Q: What does r²SCAN+rVV10 give for a Mo atom (in C8H22MoN4; bonded to H and 4 N, and to 2 W of the surface) of reacted Mo(NMe2)4 (split into C8H22MoN4 (on W) and 2 × H (on W)) on bare W(110) slab (coverage 0.88 per nm²) (remark: other products may be lower)?
A: The molybdenum–hydrogen bond length is 1.84 Å, the shortest Mo–N bond length is 2.04 Å, the max. Mo-N bond distance is 2.31 Å, the shortest Mo–W bond length to the surface is 2.60 Å, the longest adsorbate–surface Mo–W bond is 2.64 Å and the height z (z = 0 at the top heavy atom of the adsorbate-free surface) is 2.1 Å.

Q: What does r²SCAN+rVV10 give for the reaction Ru(dmbd)(CO)3 → Ru(dmbd)(CO)2* + CO* (Ru(dmbd)(CO)3 = tricarbonyl(2,3-dimethylbutadiene)ruthenium) at a full inhibitor layer of 3-hexyne (bound by hexyne → C6H9* + ½ H2; 2.7 per nm²), less one molecule per cell, on Cu(111) (clean surface) (1.48 nm² cell) (remark: the inhibitors move aside, over an unknown barrier)?
A: The Bader partial charge on the reacting Ru atom in the transition-state structure is 0.69 e and the Bader partial charge on the reacting C atom in the transition-state structure is 0.64 e.